An In atom (bonded to 1 H at 1.92 Å and 5 O at 2.06 to 2.40 Å; bonded to the added H; 6.3 Å into the amorphous InGaZnO4 from the interface) at an O vacancy with added 2 H (charge +2; 6.8 Å into the amorphous InGaZnO4 from the interface) in a stack of amorphous Al2O3 film on amorphous InGaZnO4 was studied in HSE06 ΔSCF (remark: atoms' shifts narrowly missed their lab check; one small model of the interface; includes a wider rearrangement of the stack; atoms move off their sites), where its In 3d BE shift vs. the same atom without the defect equals 0.84 eV.